DFT results

1. Mn2Cu3Au4 [C2/m]: r2SCAN meta-GGA formation energy -0.17 eV/atom
2. Ga5InSr5 [P-6m2]: r2SCAN meta-GGA formation energy -0.49 eV/atom